Relaxed structures from a DFT study of interstitial O near the interface of Al2SiO5 on GaN(0001)

They can include metastable forms and reference structures, such as a clean host or a free molecule. Learned potentials proposed many of the starting structures, and made any amorphous part.

A periodic cell (Al30Ga75H4N75O77Si15, charge +2), relaxed in r2SCAN:
276
Lattice="11.4785 0 0 -0.4415 11.47 0 0.5053 -0.5656 23.5528" pbc="T T T"
N 3.595 0.922 0.042
N 0.464 1.658 0.046
N 10.272 7.833 0.032
N 1.001 10.141 0.03
N 9.406 10.892 0.05
N 2.69 3.92 0.092
N 8.242 5.469 0.061
Ga 3.393 7.626 0.246
N 4.571 6.169 0.439
Ga 8.468 0.721 0.491
Ga 5.401 1.462 0.518
Ga 5.872 9.8 0.531
Ga 10.686 2.991 0.641
Ga 7.593 3.706 0.574
Ga 1.432 5.264 0.631
Ga 9.993 5.976 0.624
Ga 7.1 6.865 0.621
Ga 2.817 10.57 0.594
Ga 2.216 2.149 0.703
Ga 0.526 8.367 0.658
Ga 8.968 9.121 0.683
Ga -0.323 11.386 0.718
Ga 4.428 4.257 0.799
N 8.48 0.667 2.472
N 5.407 1.41 2.492
N 7.604 3.717 2.531
N 6.763 6.787 2.525
N 5.857 9.834 2.5
N 2.289 2.161 2.623
N 10.702 2.967 2.587
N 1.461 5.281 2.58
N 9.857 6.025 2.568
O 3.607 7.558 2.583
N 0.583 8.32 2.581
N 8.959 9.083 2.603
N 2.767 10.586 2.55
N -0.338 11.358 2.63
N 4.498 4.402 2.692
Ga 5.002 6.219 3.131
Ga 6.734 0.154 3.175
Ga 3.65 0.905 3.22
Ga 8.927 2.443 3.189
Ga 5.873 3.161 3.241
Ga 11.156 4.743 3.237
Ga 8.08 5.49 3.203
Ga 10.278 7.806 3.242
Ga 7.179 8.576 3.212
Ga 4.109 9.377 3.206
Ga 9.358 10.879 3.231
Ga 0.524 1.676 3.271
Ga 2.719 3.945 3.28
Ga 1.836 7.031 3.272
Ga 1.008 10.106 3.255
N 6.727 0.155 5.128
N 8.934 2.443 5.135
N 8.058 5.506 5.141
N 4.957 6.277 5.084
N 7.167 8.571 5.147
N 4.08 9.328 5.136
N 3.637 0.909 5.166
N 0.541 1.675 5.205
N 5.853 3.199 5.168
N 2.734 3.965 5.203
N 11.152 4.743 5.168
N 1.879 7.046 5.183
N 10.277 7.815 5.176
N 0.995 10.104 5.189
N 9.37 10.869 5.168
Ga 8.489 0.669 5.808
Ga 5.4 1.422 5.81
Ga 10.694 2.958 5.811
Ga 7.617 3.716 5.798
Ga 4.519 4.492 5.782
Ga 1.43 5.254 5.836
Ga 9.826 6.024 5.796
Ga 6.716 6.781 5.775
Ga 3.659 7.544 5.803
Ga 8.933 9.083 5.812
Ga 5.844 9.845 5.805
Ga 2.758 10.6 5.843
Ga 11.575 -0.109 5.851
Ga 2.311 2.178 5.851
Ga 0.559 8.332 5.851
N 8.496 0.672 7.749
N 5.382 1.441 7.743
N 7.607 3.72 7.736
N 4.505 4.501 7.725
N 9.831 6.027 7.728
N 6.703 6.782 7.715
N 3.647 7.547 7.739
N 5.828 9.851 7.746
N 11.567 -0.112 7.805
N 2.305 2.184 7.802
N 10.697 2.964 7.751
N 1.433 5.266 7.764
N 0.568 8.344 7.791
N 8.931 9.079 7.754
N 2.749 10.596 7.794
Ga 8.051 5.523 8.326
Ga 6.719 0.179 8.366
Ga 3.642 0.903 8.435
Ga 0.519 1.681 8.418
Ga 8.937 2.457 8.396
Ga 5.822 3.233 8.374
Ga 2.754 3.991 8.408
Ga 11.148 4.747 8.382
Ga 4.945 6.267 8.414
Ga 1.891 7.048 8.413
Ga 10.273 7.811 8.387
Ga 7.156 8.563 8.376
Ga 4.072 9.311 8.443
Ga 9.347 10.854 8.442
Ga 0.989 10.124 8.496
N 8.066 5.54 10.246
N 6.706 0.212 10.284
N 8.941 2.478 10.35
N 5.808 3.254 10.315
N 11.159 4.747 10.324
N 1.891 7.049 10.34
N 10.299 7.805 10.321
N 7.143 8.557 10.31
N 3.632 0.902 10.396
N 0.494 1.682 10.374
N 2.735 3.996 10.369
N 4.933 6.251 10.364
N 4.067 9.289 10.39
N 9.304 10.849 10.412
N 0.974 10.159 10.505
Ga 2.281 2.195 10.898
Ga 7.59 3.785 10.864
Ga 9.821 6.032 10.874
Ga 6.71 6.77 10.903
Ga 5.842 9.869 10.914
Ga 8.434 0.701 10.982
Ga 5.398 1.455 10.95
Ga 10.689 2.997 10.994
Ga 4.496 4.498 11.05
Ga 1.427 5.291 10.974
Ga 0.574 8.313 10.969
Ga 8.904 9.014 11.026
Ga 11.478 -0.075 11.068
Ga 3.638 7.515 11.127
Ga 2.812 10.581 11.133
H 9.021 8.705 12.516
O 6.028 10.313 12.625
O 7.558 3.827 12.71
O 9.772 5.674 12.718
O 6.816 6.408 12.69
O 5.442 1.812 12.808
O 2.221 2.087 12.757
O 0.936 8.182 12.789
O 11.072 0.365 12.919
O 8.335 1.071 12.85
O 11.085 3.158 12.894
O 4.148 4.162 12.912
O 1.166 5.463 12.869
O 3.556 7.079 12.905
O 3.3 10.439 12.901
Al 7.1 2.256 13.415
Al 0.599 1.779 13.518
Al 11.125 4.834 13.497
Al 8.167 5.431 13.516
Al 3.853 2.248 13.606
Al 2.12 6.688 13.786
Al 9.492 0.174 13.906
Si 6.432 10.074 14.128
O 8.121 10.09 14.093
Si 0.527 8.841 14.214
Al 6.326 7.052 14.295
Si 4.25 4.781 14.437
O 1.304 10.235 14.448
Si 2.848 10.812 14.386
O 10.472 8.892 14.54
O 8.104 7.035 14.629
O 3.448 0.909 14.664
O 5.916 8.654 14.676
O 8.72 4.482 14.897
O 5.529 5.61 14.86
Al 8.81 8.623 14.904
O 7.104 2.402 15.088
O 4.057 3.271 15.137
O 2.911 5.522 15.083
O 1.143 7.567 15.112
O 6.439 -0.262 15.163
O 0.754 1.748 15.194
O 11.17 5.258 15.277
O 9.716 0.745 15.49
O 3.517 10.294 15.858
Si 9.737 4.774 16.036
Al 11.55 6.777 16.439
O 8.601 9.121 16.52
Al 5.55 -0.326 16.631
Al 1.009 0.827 16.567
Si 6.642 2.472 16.57
Al 3.569 2.423 16.733
O 5.271 1.565 16.849
O 10.071 3.394 16.886
Al 2.73 5.057 16.913
O 0.705 10.584 16.888
Al 9.457 1.398 17.012
O 1.739 3.522 16.953
O 9.677 6.136 16.963
O 6.58 3.932 17.208
O 2.636 0.998 17.3
O 1.444 6.194 17.418
Al 2.611 10.669 17.396
O 7.746 1.662 17.548
O 11.14 8.139 17.469
O 3.887 6.697 17.586
Al 11.691 3.257 17.704
O 3.959 3.93 17.736
O 6.708 6.887 17.682
O 6.51 10.16 17.787
O 11.269 1.412 17.893
Si 8.114 9.713 17.888
Si 0.356 9.44 18
O 9.334 -0.267 18.243
Al 8.428 6.799 18.203
O 1.998 9.093 18.214
O 4.172 10.868 18.212
Si 5.29 7.011 18.406
Al 2.411 7.364 18.384
Al 5.51 4.134 18.546
O 8.39 8.477 18.942
Al 10.719 0.17 19.25
O 11.31 4.126 19.177
Al 5.4 10.133 19.201
O 11.21 10.212 19.241
O 8.788 5.35 19.277
O 4.881 8.363 19.253
Al 7.497 1.821 19.383
O 9.134 2.588 19.483
O 5.353 5.684 19.455
O 6.169 2.939 19.673
Si 9.743 4.135 19.657
O 7.073 0.185 19.985
O 2.194 6.946 20.001
O 10.664 0.93 20.902
O 5.349 10.088 21.061
Al 5.705 6.038 21.212
O 6.388 7.638 21.151
O 1.743 -0.363 21.295
O 1.418 2.557 21.288
O 10.117 3.859 21.293
O 2.378 4.698 21.3
O 9.429 7.283 21.252
O 2.931 9.06 21.345
O 8.076 9.958 21.314
O 7.629 2.083 21.379
O 4.588 2.458 21.448
O 0.366 6.032 21.42
Al 4.608 8.498 21.424
O 0.262 8.634 21.433
Al 9.42 2.178 21.52
Si 6.167 2.932 21.543
Al 0.477 4.204 21.519
Si 2.355 6.326 21.455
Al 7.993 8.219 21.514
Si 6.759 10.86 21.461
O 6.458 4.532 21.579
O 4.06 6.691 21.64
Al 0.811 0.989 21.741
Al 3.058 3.156 21.786
Si 10.904 7.305 21.829
Si 1.524 9.606 21.802
H 4.059 0.374 22.573
H 8.732 4.932 22.595
H 9.912 10.265 22.582
N 6.025 5.917 23.206
N 7.18 -0.345 23.25
N 2.162 6.52 23.325
N 9.467 1.924 23.421
N 6.302 2.707 23.467
N 11.744 4.136 23.479
N 7.8 8.081 23.484
N 4.632 8.749 23.466

A periodic cell (Al30Ga75H4N75O77Si15), relaxed in r2SCAN:
276
Lattice="11.4785 0 0 -0.4415 11.47 0 0.5053 -0.5656 23.5528" pbc="T T T"
N 3.587 0.915 0.04
Ga 3.626 7.513 0.045
N 7.24 8.596 0.034
N 1.017 10.109 0.035
N 0.47 1.652 0.072
N 2.689 3.98 0.076
N 8.078 5.543 0.082
N 10.293 7.827 0.056
N 9.394 10.858 0.079
Ga 8.467 0.713 0.498
Ga 5.386 1.49 0.492
Ga 5.844 9.82 0.54
Ga 10.69 3.001 0.648
Ga 7.571 3.726 0.554
Ga 4.503 4.526 0.573
Ga 1.418 5.324 0.626
Ga 9.88 5.993 0.613
Ga 6.697 6.82 0.617
Ga 2.841 10.519 0.585
Ga 2.246 2.197 0.687
Ga 0.619 8.299 0.661
Ga 8.944 9.062 0.716
Ga -0.311 11.357 0.72
O 2.944 7.451 1.746
N 8.478 0.682 2.48
N 5.396 1.441 2.478
N 7.593 3.731 2.522
N 4.507 4.504 2.549
N 5.851 9.889 2.518
N 2.293 2.193 2.615
N 10.683 2.965 2.595
N 1.399 5.273 2.597
N 9.825 6.027 2.575
N 6.735 6.798 2.579
N 0.514 8.325 2.612
N 8.929 9.095 2.635
N 2.765 10.601 2.557
N -0.337 11.365 2.639
N 3.682 7.584 3.001
Ga 6.726 0.19 3.167
Ga 3.639 0.921 3.193
Ga 0.529 1.691 3.25
Ga 8.908 2.458 3.177
Ga 5.827 3.22 3.164
Ga 2.742 4.002 3.203
Ga 11.127 4.744 3.228
Ga 8.054 5.514 3.186
Ga 10.242 7.812 3.245
Ga 7.144 8.59 3.206
Ga 1.005 10.093 3.247
Ga 9.354 10.887 3.224
Ga 5.012 6.233 3.251
Ga 1.769 7.026 3.328
Ga 4.117 9.424 3.275
N 6.722 0.178 5.135
N 8.919 2.457 5.136
N 5.828 3.224 5.127
N 8.047 5.518 5.149
N 3.626 0.927 5.158
N 0.536 1.689 5.199
N 2.74 3.989 5.166
N 11.134 4.746 5.176
N 4.966 6.271 5.197
N 10.252 7.823 5.196
N 7.149 8.59 5.165
N 4.081 9.377 5.222
N 0.988 10.112 5.2
N 9.364 10.884 5.174
N 1.823 7.046 5.267
Ga 11.572 -0.096 5.836
Ga 8.483 0.685 5.798
Ga 5.39 1.447 5.781
Ga 2.308 2.205 5.816
Ga 10.681 2.966 5.797
Ga 7.593 3.731 5.771
Ga 4.507 4.494 5.801
Ga 1.416 5.248 5.835
Ga 9.814 6.028 5.793
Ga 6.721 6.797 5.8
Ga 3.631 7.561 5.799
Ga 8.916 9.096 5.806
Ga 5.842 9.87 5.827
Ga 0.53 8.344 5.868
Ga 2.745 10.626 5.854
N 5.379 1.455 7.732
N 10.693 2.969 7.748
N 7.598 3.728 7.728
N 4.499 4.5 7.749
N 9.829 6.032 7.737
N 6.709 6.795 7.746
N 11.562 -0.101 7.805
N 8.495 0.682 7.75
N 2.302 2.197 7.789
N 1.43 5.259 7.776
N 3.641 7.558 7.755
N 0.558 8.359 7.816
N 8.927 9.09 7.762
N 5.832 9.866 7.774
N 2.739 10.614 7.813
Ga 8.051 5.526 8.325
Ga 6.716 0.196 8.357
Ga 3.639 0.92 8.423
Ga 0.52 1.691 8.403
Ga 8.933 2.467 8.381
Ga 5.821 3.24 8.373
Ga 2.75 3.994 8.412
Ga 11.145 4.75 8.377
Ga 4.941 6.277 8.409
Ga 1.887 7.052 8.401
Ga 10.266 7.819 8.386
Ga 7.157 8.575 8.384
Ga 4.066 9.321 8.436
Ga 9.346 10.862 8.436
Ga 0.983 10.137 8.495
N 6.708 0.224 10.278
N 8.946 2.483 10.343
N 5.814 3.258 10.32
N 11.162 4.748 10.327
N 8.072 5.542 10.25
N 1.897 7.048 10.336
N 10.303 7.807 10.323
N 7.144 8.562 10.32
N 3.637 0.912 10.392
N 0.5 1.687 10.369
N 2.74 3.997 10.378
N 4.937 6.254 10.369
N 4.066 9.293 10.39
N 9.306 10.849 10.42
N 0.976 10.167 10.509
Ga 5.401 1.461 10.947
Ga 2.284 2.199 10.897
Ga 7.597 3.788 10.861
Ga 9.827 6.034 10.87
Ga 6.714 6.772 10.902
Ga 5.841 9.877 10.899
Ga 8.436 0.707 10.97
Ga 10.695 2.998 10.989
Ga 1.431 5.294 10.968
Ga 0.583 8.315 10.955
Ga 8.906 9.011 11.027
Ga 11.483 -0.069 11.062
Ga 4.501 4.503 11.05
Ga 3.64 7.518 11.123
Ga 2.815 10.588 11.123
H 9.008 8.635 12.504
O 6.016 10.336 12.607
O 7.572 3.829 12.709
O 9.789 5.673 12.717
O 6.833 6.404 12.69
O 8.347 1.084 12.837
O 5.452 1.813 12.806
O 2.234 2.089 12.759
O 0.981 8.178 12.764
O 11.088 0.372 12.914
O 11.098 3.154 12.895
O 4.166 4.163 12.92
O 1.186 5.453 12.87
O 3.579 7.075 12.905
O 3.317 10.458 12.889
Al 7.11 2.259 13.411
Al 0.615 1.778 13.523
Al 11.141 4.831 13.494
Al 8.186 5.428 13.516
Al 3.866 2.246 13.607
Al 2.151 6.665 13.79
Al 9.507 0.188 13.889
O 8.143 10.099 14.017
Si 6.457 10.083 14.095
Si 0.562 8.829 14.186
Al 6.351 7.051 14.292
Si 4.281 4.773 14.449
O 1.34 10.216 14.44
Si 2.877 10.809 14.382
O 10.501 8.892 14.463
O 8.129 7.039 14.622
O 5.947 8.66 14.642
O 3.463 0.907 14.664
Al 8.843 8.634 14.838
O 8.743 4.484 14.897
O 5.559 5.608 14.86
O 6.479 -0.259 15.14
O 7.116 2.415 15.078
O 4.092 3.259 15.138
O 2.946 5.512 15.097
O 1.161 7.551 15.088
O 0.791 1.734 15.195
O 11.191 5.251 15.266
O 9.73 0.768 15.464
O 3.562 10.285 15.839
Si 9.763 4.763 16.038
Al 0.093 6.763 16.427
O 8.655 9.227 16.416
Al 5.621 -0.363 16.629
Al 1.073 0.851 16.587
Si 6.685 2.452 16.572
Al 3.648 2.397 16.739
O 5.318 1.531 16.832
O 10.106 3.381 16.872
Al 2.766 5.033 16.947
O 0.762 10.601 16.872
Al 9.501 1.374 17.013
O 1.754 3.516 16.977
O 9.706 6.127 16.96
O 6.614 3.904 17.22
O 2.701 0.992 17.313
O 1.469 6.185 17.393
O 11.174 8.161 17.403
Al 2.668 10.656 17.388
O 7.782 1.612 17.515
Al 11.707 3.254 17.729
O 4.005 3.894 17.734
O 3.91 6.646 17.665
O 6.721 6.817 17.731
O 6.549 10.132 17.724
Si 8.165 9.71 17.818
O 11.313 1.404 17.894
Si 0.398 9.443 17.965
O 9.383 -0.272 18.215
Al 8.444 6.755 18.23
O 2.038 9.079 18.172
O 4.231 10.822 18.199
Al 2.416 7.347 18.387
Si 5.326 6.919 18.506
Al 5.556 4.073 18.586
O 8.455 8.464 18.825
O 11.311 4.099 19.197
Al 5.481 10.105 19.19
O 11.253 10.203 19.21
Al 10.753 0.154 19.256
O 8.822 5.321 19.268
O 4.971 8.324 19.294
Al 7.541 1.728 19.369
O 9.153 2.55 19.439
O 5.382 5.591 19.524
O 6.178 2.788 19.616
Si 9.741 4.094 19.673
O 7.146 0.068 19.926
O 2.067 6.97 19.982
O 10.669 0.895 20.909
O 5.362 10.068 21.038
O 2.321 4.691 21.202
O 1.726 -0.387 21.312
O 7.652 1.943 21.337
O 1.403 2.544 21.314
O 10.09 3.805 21.301
O 9.391 7.296 21.295
O 6.37 7.485 21.293
O 2.931 9.058 21.294
O 8.049 9.851 21.344
O 4.608 2.619 21.414
O 6.741 4.448 21.437
Al 5.714 5.848 21.43
O 0.258 5.997 21.392
Si 2.353 6.316 21.405
Al 4.62 8.465 21.37
O 0.247 8.62 21.444
Al 9.422 2.13 21.547
Si 6.241 2.919 21.51
Al 0.444 4.207 21.539
O 4.044 6.67 21.469
Si 6.775 10.816 21.466
Al 7.936 8.134 21.688
Al 0.818 0.973 21.773
Al 3.038 3.2 21.78
Si 10.879 7.293 21.849
Si 1.529 9.573 21.805
H 4.04 0.342 22.572
H 8.549 4.986 22.614
H 9.905 10.214 22.613
N 7.187 -0.34 23.245
N 2.228 6.502 23.197
N 9.466 1.924 23.436
N 6.313 2.692 23.413
N 5.522 5.683 23.448
N 4.659 8.768 23.381
N 11.696 4.162 23.5

A periodic cell (Al30Ga75H4N75O77Si15), relaxed in r2SCAN:
276
Lattice="11.4785 0 0 -0.4415 11.47 0 0.5053 -0.5656 23.5528" pbc="T T T"
N 3.587 0.935 0.023
N 0.47 1.688 0.049
N 10.261 7.867 0.037
N 7.221 8.612 0.036
N 0.983 10.171 0.018
N 2.668 3.994 0.116
N 8.032 5.565 0.055
N 9.377 10.886 0.07
Ga 8.454 0.733 0.494
Ga 5.386 1.496 0.496
Ga 7.568 3.741 0.539
Ga 1.365 5.346 0.528
Ga 3.61 7.54 0.519
Ga 10.685 3.032 0.622
Ga 4.504 4.515 0.583
Ga 9.83 6.028 0.572
Ga 6.661 6.836 0.622
Ga 0.555 8.375 0.636
Ga 5.835 9.838 0.555
Ga 2.808 10.56 0.576
Ga 2.244 2.2 0.688
Ga 8.919 9.096 0.714
Ga -0.34 11.408 0.714
N 1.033 5.653 2.4
N 8.474 0.696 2.475
N 5.417 1.427 2.48
N 7.647 3.74 2.503
N 4.619 4.443 2.545
N 9.698 6.107 2.53
N 3.579 7.545 2.515
N 5.835 9.877 2.521
N 2.758 10.581 2.541
N 0.08 -0.03 2.631
N 2.334 2.101 2.608
N 10.709 3.009 2.572
N 6.656 6.821 2.579
N 0.488 8.467 2.564
N 8.914 9.129 2.629
Ga 6.732 0.17 3.172
Ga 3.687 0.839 3.202
Ga 8.941 2.462 3.168
Ga 5.932 3.189 3.169
Ga 10.964 4.821 3.19
Ga 7.978 5.549 3.178
Ga 4.893 6.261 3.183
Ga 1.822 7.241 3.23
Ga 10.24 7.85 3.216
Ga 7.138 8.591 3.201
Ga 4.082 9.315 3.17
Ga 0.98 10.188 3.241
Ga 9.351 10.912 3.223
Ga 0.544 1.742 3.264
Ga 3.076 3.68 3.35
O 1.928 5.063 3.391
N 6.743 0.167 5.133
N 8.958 2.455 5.125
N 5.891 3.203 5.129
N 11.135 4.766 5.123
N 8.049 5.523 5.138
N 4.944 6.266 5.141
N 4.087 9.328 5.135
N 3.666 0.883 5.161
N 0.568 1.7 5.206
N 1.858 7.108 5.17
N 10.267 7.835 5.166
N 7.162 8.585 5.154
N 0.993 10.136 5.188
N 9.377 10.889 5.169
N 2.88 3.859 5.281
Ga 1.494 5.234 5.64
Ga 11.579 -0.084 5.838
Ga 8.501 0.687 5.797
Ga 5.419 1.436 5.788
Ga 10.716 2.986 5.785
Ga 7.64 3.728 5.773
Ga 4.593 4.484 5.836
Ga 9.826 6.045 5.774
Ga 6.709 6.795 5.769
Ga 3.642 7.551 5.796
Ga 0.548 8.354 5.837
Ga 8.927 9.099 5.793
Ga 5.838 9.855 5.791
Ga 2.772 10.585 5.828
Ga 2.345 2.132 5.88
N 8.513 0.683 7.747
N 5.398 1.451 7.735
N 10.718 2.972 7.735
N 7.626 3.725 7.725
N 1.463 5.258 7.668
N 9.846 6.035 7.715
N 6.718 6.792 7.721
N 3.659 7.55 7.742
N 8.939 9.09 7.748
N 5.836 9.861 7.745
N 11.577 -0.103 7.803
N 2.322 2.168 7.829
N 4.546 4.503 7.77
N 0.574 8.355 7.786
N 2.762 10.598 7.792
Ga 6.734 0.186 8.349
Ga 11.189 4.762 8.329
Ga 8.068 5.529 8.309
Ga 3.666 0.897 8.435
Ga 0.531 1.686 8.411
Ga 8.96 2.47 8.377
Ga 5.852 3.23 8.385
Ga 2.767 3.999 8.37
Ga 4.963 6.279 8.416
Ga 1.896 7.031 8.363
Ga 10.282 7.82 8.366
Ga 7.166 8.573 8.363
Ga 4.082 9.311 8.432
Ga 9.36 10.859 8.432
Ga 1.002 10.13 8.48
N 8.087 5.543 10.236
N 6.728 0.218 10.271
N 8.965 2.485 10.338
N 5.834 3.251 10.326
N 11.186 4.752 10.292
N 1.909 7.043 10.307
N 10.317 7.808 10.303
N 7.157 8.562 10.303
N 3.657 0.901 10.4
N 0.513 1.684 10.371
N 2.755 3.999 10.351
N 4.954 6.255 10.37
N 4.083 9.289 10.384
N 9.322 10.849 10.414
N 0.992 10.164 10.496
Ga 9.848 6.032 10.847
Ga 2.303 2.2 10.881
Ga 7.617 3.79 10.857
Ga 6.732 6.773 10.896
Ga 0.597 8.31 10.937
Ga 5.858 9.875 10.899
Ga 8.454 0.709 10.969
Ga 5.421 1.453 10.952
Ga 10.715 3.007 10.975
Ga 4.513 4.499 11.042
Ga 1.448 5.292 10.953
Ga 8.921 9.009 11.014
Ga 11.498 -0.072 11.061
Ga 3.649 7.514 11.112
Ga 2.829 10.578 11.127
H 9.018 8.637 12.492
O 6.021 10.35 12.606
O 2.244 2.095 12.745
O 7.586 3.834 12.705
O 9.803 5.675 12.698
O 6.85 6.408 12.684
O 8.357 1.091 12.837
O 5.465 1.815 12.808
O 0.973 8.178 12.752
O 11.097 0.374 12.914
O 11.109 3.161 12.882
O 4.17 4.163 12.915
O 1.195 5.454 12.857
O 3.578 7.075 12.893
O 3.321 10.423 12.892
Al 7.12 2.267 13.411
Al 0.626 1.785 13.512
Al 11.15 4.835 13.487
Al 8.203 5.433 13.506
Al 3.873 2.243 13.603
Al 2.157 6.662 13.786
Al 9.515 0.195 13.893
O 8.149 10.105 14.012
Si 6.461 10.088 14.095
Si 0.56 8.826 14.177
Al 6.36 7.048 14.287
Si 4.28 4.771 14.447
O 1.336 10.214 14.437
Si 2.878 10.797 14.379
O 10.501 8.886 14.47
O 3.465 0.896 14.643
O 8.137 7.041 14.622
O 5.955 8.658 14.628
Al 8.842 8.641 14.845
O 8.76 4.484 14.885
O 5.561 5.607 14.852
O 7.115 2.419 15.081
O 4.088 3.257 15.136
O 2.948 5.516 15.098
O 1.166 7.551 15.079
O 6.48 -0.267 15.153
O 0.796 1.75 15.186
O 11.198 5.259 15.262
O 9.733 0.775 15.473
O 3.557 10.284 15.845
Si 9.77 4.772 16.033
Al 0.097 6.774 16.424
O 8.633 9.253 16.415
Al 5.616 -0.363 16.643
Al 1.065 0.858 16.577
Si 6.674 2.452 16.573
Al 3.641 2.412 16.747
O 5.308 1.534 16.834
O 10.109 3.399 16.883
O 0.759 10.609 16.871
Al 9.489 1.379 17.022
O 1.755 3.535 16.988
Al 2.772 5.059 16.962
O 9.702 6.136 16.952
O 6.611 3.902 17.227
O 2.693 1.002 17.303
O 1.457 6.2 17.414
O 11.159 8.174 17.386
Al 2.657 10.661 17.389
O 7.766 1.609 17.52
Al 11.71 3.266 17.738
O 4.006 3.902 17.74
O 3.887 6.629 17.68
O 6.705 6.804 17.713
O 6.531 10.146 17.748
Si 8.144 9.719 17.825
O 11.309 1.412 17.893
Si 0.388 9.448 17.96
O 9.364 -0.262 18.231
Al 8.425 6.756 18.212
O 2.024 9.081 18.182
O 4.212 10.828 18.211
Al 2.409 7.35 18.429
Si 5.317 6.917 18.508
Al 5.556 4.093 18.592
O 8.436 8.462 18.817
O 11.309 4.107 19.217
O 8.803 5.319 19.248
Al 5.442 10.079 19.21
O 11.237 10.208 19.203
Al 10.747 0.164 19.254
O 4.964 8.321 19.265
Al 7.523 1.731 19.377
O 9.147 2.546 19.418
O 5.382 5.601 19.536
O 6.173 2.813 19.637
Si 9.721 4.094 19.657
O 7.086 0.081 19.954
O 2.052 6.983 20.029
O 10.673 0.917 20.903
O 5.343 10.035 21.077
O 1.739 -0.349 21.275
O 7.651 1.977 21.331
O 1.405 2.587 21.288
O 10.056 3.825 21.285
O 2.308 4.751 21.302
O 9.369 7.32 21.274
O 6.343 7.502 21.338
O 2.919 9.059 21.346
O 8.034 9.864 21.337
O 4.587 2.644 21.43
O 0.243 6.041 21.424
O 0.221 8.668 21.436
Al 9.418 2.144 21.542
Si 6.225 2.94 21.51
Al 0.418 4.251 21.492
O 6.686 4.482 21.486
Al 5.657 5.879 21.489
Si 2.412 6.384 21.47
O 4.045 6.691 21.476
Al 4.599 8.447 21.514
Si 6.749 10.81 21.473
Al 0.828 1.01 21.747
Al 7.916 8.147 21.689
Al 3.025 3.232 21.802
Si 10.855 7.335 21.831
Si 1.51 9.614 21.796
H 4.05 0.37 22.555
H 8.477 5.003 22.588
H 9.891 10.242 22.604
N 7.174 -0.337 23.249
N 2.284 6.573 23.321
N 9.46 1.938 23.428
N 6.308 2.692 23.41
N 11.644 4.191 23.446
N 5.444 5.716 23.519
N 4.618 8.743 23.481
